Calculated properties

r2SCAN meta-GGA gives Bi2O3 in No. 60 an elastic constant (C44) of 10.2 GPa, an elastic constant (C55) of 34.5 GPa and an elastic constant (C66) of 36.2 GPa.

r2SCAN meta-GGA predicts that Sc7Sn3 in No. 71 has an elastic constant (C44) of 18.0 GPa, an elastic constant (C55) of 44.3 GPa and an elastic constant (C66) of 46.8 GPa.